Task: estimate the PET-OMAD-S (machine-learned potential) result for Al4GaAs5 (space group I-4m2, no. 119) (+2% strain applied along the [110] axis).
Answer: ΔE vs. the undeformed cell 1.955 meV/atom and σ (uniaxial, tension positive) 1.387 GPa

Q: What does r²SCAN give for 3R-silver indium oxide (under biaxial strain of -3% in the (11-20) plane) (remark: doubtful)?
A: The direction-averaged hole mass m_h (harmonic mean) is 0.826 m0.

Q: What does TM give for Al3N2As (space group I-4m2) (+0.75% biaxial strain in the (001) plane)?
A: The V/N is 13.6 Å³ per atom.

Task: estimate the r²SCAN result for VMg2Sb3 (space group Cmc2_1, no. 36) (fixed Mg2PSb3 cell).
Answer: mean density of states in a window of roughly ±0.4 eV centred on E_F 0.621 states/eV per atom, spin polarization P close to the Fermi level 6.57 % and largest local magnetic moment (spin contribution) 2.361 Bohr magnetons

Q: What does PBEsol give for VBaO3 (space group P2_1/m, no. 11) (fixed SrVO3 cell)?
A: The theoretical energy gap is 0.00 eV.

Q: What does r²SCAN+SOC give for Ga5Al3Ca2 (space group P2, no. 3)?
A: The V/N is 20.3 Å³ per atom.

Q: What does PBEsol give for Al2Cu3Co2Nb (space group P3m1, no. 156)?
A: The mean density of states in a window of roughly ±0.2 eV centred on E_F is 0.703 states/eV per atom.

Task: estimate the r²SCAN result for Au4Si2TeSe5 (space group Cm).
Answer: theoretical energy gap 0.19 eV

Task: estimate the LDA result for In5Pd4Mn (space group P4/mmm, no. 123).
Answer: mean density of states in a window of roughly ±0.2 eV centred on E_F 0.414 states/eV per atom, spin polarization P close to the Fermi level -13.41 % and largest local magnetic moment (spin contribution) 3.108 Bohr magnetons

Task: estimate the MS-PBEl result for VRh3 (space group Pm-3m) (-1.6% biaxial strain in the (001) plane).
Answer: average band velocity magnitude at E_F 5.185 10⁵ m/s, ΔE vs. the undeformed cell 13.00 meV/atom and mean in-plane stress (negative in compression) -8.306 GPa

Q: What does SOGGA give for WCo2Si3 (space group P-4m2, no. 115)?
A: The heat of formation is -0.48 eV atom⁻¹.

Q: What does PBEsol give for Mg2N2S (space group C2/m, no. 12)?
A: The heat of formation is -0.67 eV atom⁻¹.